Computed values

Within PBE+D3(BJ), a (110)-oriented ordered Al$_{0.5}$Ga$_{0.5}$As surface (space group No. 123) (d$_{slab}$ = 13.4 Å) is found to have a workfunction of 4.65 eV.